Calculated properties

Within r2SCAN+D3(BJ), monoclinic Hf3Se6SnTe2 (P2/m, monoclinic) is found to have a density of 6.941 g cm⁻³, an average nearest-neighbour interatomic distance of 2.718 Å, a lattice constant a of 6.708 Å, a lattice parameter b of 3.800 Å, a lattice parameter c of 12.98 Å and a cell angle beta (conventional cell) of 90.62 deg.
Within DFT-r2SCAN, tetragonal AlRu6Ta2Zn3 (I4mm, tetragonal) is found to have a density of 11.63 g cm⁻³, an average nearest-neighbour interatomic distance of 2.624 Å, a lattice constant a of 4.379 Å, a lattice parameter c of 17.74 Å, an average distance d_avg from Al to the 14 nearest atoms of 2.806 Å and an average distance d_avg from Zn to the 14 nearest atoms of 2.804 Å.
triclinic CdMg5S2Se2Te2 (P1, triclinic) was studied in DFT-HSE06, where its density equals 3.559 g cm⁻³, its average nearest-neighbour interatomic distance equals 2.541 Å, its lattice constant a equals 7.395 Å, its lattice parameter b equals 7.396 Å, its lattice parameter c equals 7.408 Å and its avg. NN distance at the Cd site (4 neighbors) equals 2.665 Å.
triclinic BiIn4S4Sb3 (P1, triclinic) was studied in r2SCAN+D3(BJ), where its density equals 5.410 g cm⁻³, its average nearest-neighbour interatomic distance equals 2.633 Å, its lattice constant a equals 6.452 Å, its lattice parameter b equals 8.018 Å, its lattice parameter c equals 8.111 Å and its average distance d_avg from Sb to the 3 nearest atoms equals 2.853 Å.
rhombohedral NiRu (R-3m, rhombohedral) was studied in DFT-r2SCAN, where its density equals 10.90 g cm⁻³, its average nearest-neighbour interatomic distance equals 2.564 Å, its lattice constant a equals 2.599 Å, its lattice parameter c equals 12.48 Å and its avg. NN distance at the Ru site (12 neighbors) equals 2.582 Å.
rhombohedral BrIRb2 (R-3m, rhombohedral) was studied in DFT-HSE06, where its density equals 3.346 g cm⁻³, its average nearest-neighbour interatomic distance equals 3.568 Å, its lattice constant a equals 5.090 Å, its lattice parameter c equals 25.06 Å and its avg. NN distance at the Rb site (6 neighbors) equals 3.607 Å.
Within DFT-r2SCAN, tetragonal InNiSn (I4/mmm, tetragonal) is found to have a density of 8.342 g cm⁻³, an average nearest-neighbour interatomic distance of 2.700 Å, a lattice constant a of 4.389 Å, a lattice parameter c of 12.08 Å and an avg. NN distance at the In site (9 neighbors) of 2.904 Å.
Within DFT-r2SCAN, Ba3SrHf2Se6S2 (C2) is found to have a density of 5.048 g cm⁻³, an average nearest-neighbour interatomic distance of 2.630 Å, a lattice constant a of 11.23 Å, a lattice parameter b of 7.899 Å, a lattice parameter c of 10.35 Å and a cell angle beta (conventional cell) of 91.31 deg.
hexagonal Al3Cu2PdZr3 (P-62m, hexagonal) was studied in DFT-r2SCAN, where its density equals 6.421 g cm⁻³, its average nearest-neighbour interatomic distance equals 2.614 Å, its lattice constant a equals 6.586 Å, its lattice parameter c equals 4.049 Å and its avg. NN distance at the Pd site (9 neighbors) equals 2.665 Å.
cubic Rh3Zn (Pm-3m, cubic) was studied in DFT-PBEsol, where its density equals 11.55 g cm⁻³, its average nearest-neighbour interatomic distance equals 2.669 Å, its lattice constant a equals 3.774 Å and its avg. NN distance at the Zn site (12 neighbors) equals 2.669 Å.
Within DFT-r2SCAN, monoclinic As2Nb3P2Ta (Cm, monoclinic) is found to have a density of 8.341 g cm⁻³, an average nearest-neighbour interatomic distance of 2.554 Å, a lattice constant a of 12.08 Å, a lattice parameter b of 3.387 Å, a lattice parameter c of 6.806 Å and a cell angle beta (conventional cell) of 106.3 deg.
rhombohedral BIn3P4 (R3m, rhombohedral) was studied in DFT-r2SCAN, where its density equals 4.460 g cm⁻³, its average nearest-neighbour interatomic distance equals 2.340 Å, its lattice constant a equals 3.963 Å, its lattice parameter c equals 39.34 Å and its avg. NN distance at the In site (4 neighbors) equals 2.504 Å.
Within DFT-PBEsol, Sc4YN5 (Immm) is found to have a density of 4.754 g cm⁻³, an average nearest-neighbour interatomic distance of 2.238 Å, a lattice constant a of 3.215 Å, a lattice parameter b of 4.569 Å, a lattice parameter c of 16.11 Å and an avg. NN distance at the Y site (6 neighbors) of 2.331 Å.
cubic GaMgRh2 (Fm-3m, cubic) was studied in DFT-r2SCAN, where its density equals 8.970 g cm⁻³, its average nearest-neighbour interatomic distance equals 2.622 Å, its lattice constant a equals 6.055 Å and its avg. NN distance at the Ga site (8 neighbors) equals 2.622 Å.
Within DFT-PBEsol, tetragonal BaMgOPb2 (P4/mmm, tetragonal) is found to have a density of 7.434 g cm⁻³, an average nearest-neighbour interatomic distance of 2.758 Å, a lattice constant a of 5.093 Å, a lattice parameter c of 5.099 Å and an avg. NN distance at the Pb site (2 neighbors) of 2.546 Å.
orthorhombic Mn2Ta3Ti4V (Amm2, orthorhombic) was studied in DFT-PBEsol, where its density equals 9.906 g cm⁻³, its average nearest-neighbour interatomic distance equals 2.640 Å, its lattice constant a equals 4.261 Å, its lattice parameter b equals 4.262 Å, its lattice parameter c equals 16.53 Å and its average distance d_avg from V to the 14 nearest atoms equals 2.938 Å.
hexagonal HfNZr2 (P63/mmc, hexagonal) was studied in DFT-r2SCAN, where its density equals 8.711 g cm⁻³, its average nearest-neighbour interatomic distance equals 2.516 Å, its lattice constant a equals 3.245 Å, its lattice parameter c equals 15.67 Å and its avg. NN distance at the Hf site (12 neighbors) equals 3.231 Å.
TaNb3C2Se4 (Cm) was studied in r2SCAN+D3(BJ), where its density equals 7.672 g cm⁻³, its average nearest-neighbour interatomic distance equals 2.383 Å, its lattice constant a equals 18.22 Å, its lattice parameter b equals 3.319 Å, its lattice parameter c equals 5.756 Å and its cell angle beta (conventional cell) equals 95.97 deg.
orthorhombic Hf3N2TiZr4 (Fmmm, orthorhombic) was studied in DFT-r2SCAN, where its density equals 8.992 g cm⁻³, its average nearest-neighbour interatomic distance equals 2.388 Å, its lattice constant a equals 8.628 Å, its lattice parameter b equals 8.995 Å, its lattice parameter c equals 9.292 Å and its average distance d_avg from Hf to the 2 nearest atoms equals 2.241 Å.
trigonal Mo4NbV (P-3m1, trigonal) was studied in DFT-r2SCAN, where its density equals 9.383 g cm⁻³, its average nearest-neighbour interatomic distance equals 2.700 Å, its lattice constant a equals 4.438 Å, its lattice parameter c equals 5.475 Å and its avg. NN distance at the V site (8 neighbors) equals 2.721 Å.
hexagonal AuCoSe2 (P63/mmc, hexagonal) was studied in DFT-r2SCAN, where its density equals 8.717 g cm⁻³, its average nearest-neighbour interatomic distance equals 2.387 Å, its lattice constant a equals 3.537 Å, its lattice parameter c equals 14.55 Å and its avg. NN distance at the Se site (4 neighbors) equals 2.387 Å.
Within DFT-r2SCAN, trigonal C2GePb2Sn (P3m1, trigonal) is found to have a density of 7.935 g cm⁻³, an average nearest-neighbour interatomic distance of 2.318 Å, a lattice constant a of 3.527 Å, a lattice parameter c of 12.23 Å and a mean first-shell distance ⟨R⟩ for the Pb site of 2.286 Å.
tetragonal H4MgRb2 (I4/mmm, tetragonal) was studied in DFT-r2SCAN, where its density equals 2.723 g cm⁻³, its average nearest-neighbour interatomic distance equals 2.274 Å, its lattice constant a equals 4.145 Å, its lattice parameter c equals 14.14 Å and its avg. NN distance at the Rb site (9 neighbors) equals 2.934 Å.
Within DFT-r2SCAN, TiCd2 (P6/mmm) is found to have a density of 7.641 g cm⁻³, an average nearest-neighbour interatomic distance of 2.839 Å, a lattice constant a of 4.759 Å, a lattice parameter c of 3.021 Å and an avg. NN distance at the Cd site (11 neighbors) of 3.009 Å.
Within DFT-r2SCAN, Sr2BaCaMg2P2As2 (Cm) is found to have a density of 3.623 g cm⁻³, an average nearest-neighbour interatomic distance of 2.787 Å, a lattice constant a of 16.48 Å, a lattice parameter b of 4.364 Å, a lattice parameter c of 7.815 Å and a cell angle beta (conventional cell) of 91.20 deg.
tetragonal AsCs2Mg2Sb (P4mm, tetragonal) was studied in DFT-PBEsol, where its density equals 4.320 g cm⁻³, its average nearest-neighbour interatomic distance equals 3.102 Å, its lattice constant a equals 4.754 Å, its lattice parameter c equals 8.691 Å and its avg. NN distance at the Cs site (13 neighbors) equals 3.943 Å.
BaAgAu2Ga (I-4m2) was studied in DFT-r2SCAN, where its density equals 9.854 g cm⁻³, its average nearest-neighbour interatomic distance equals 2.879 Å, its lattice constant a equals 4.509 Å, its lattice parameter c equals 11.75 Å and its avg. NN distance at the Ag site (4 neighbors) equals 2.729 Å.
monoclinic AlCa2GaO5 (Cm, monoclinic) was studied in DFT-HSE06, where its density equals 4.017 g cm⁻³, its average nearest-neighbour interatomic distance equals 1.926 Å, its lattice constant a equals 7.573 Å, its lattice parameter b equals 7.768 Å, its lattice parameter c equals 8.144 Å and its cell angle beta (conventional cell) equals 117.6 deg.
monoclinic CoFe3Ni2 (C2/m, monoclinic) was studied in DFT-PBEsol, where its density equals 8.839 g cm⁻³, its average nearest-neighbour interatomic distance equals 2.464 Å, its lattice constant a equals 7.770 Å, its lattice parameter b equals 3.531 Å, its lattice parameter c equals 4.940 Å and its cell angle beta (conventional cell) equals 107.6 deg.
tetragonal LaNbO6Pb2 (I4/m, tetragonal) was studied in DFT-HSE06, where its density equals 8.062 g cm⁻³, its average nearest-neighbour interatomic distance equals 2.152 Å, its lattice constant a equals 5.945 Å, its lattice parameter c equals 8.652 Å and its avg. NN distance at the Pb site (8 neighbors) equals 2.805 Å.
monoclinic Al2BaNi2 (C2/m, monoclinic) was studied in DFT-r2SCAN, where its density equals 4.749 g cm⁻³, its average nearest-neighbour interatomic distance equals 2.537 Å, its lattice constant a equals 5.851 Å, its lattice parameter b equals 6.670 Å, its lattice parameter c equals 5.971 Å and its cell angle beta (conventional cell) equals 112.1 deg.
Within DFT-r2SCAN, InAuSn (F-43m) is found to have a density of 9.792 g cm⁻³, an average nearest-neighbour interatomic distance of 2.873 Å, a lattice constant a of 6.634 Å and an avg. NN distance at the Au site (8 neighbors) of 2.873 Å.